MgCd4Te5 (I-4) by r²SCAN+rVV10 => formation energy -0.62 eV/atom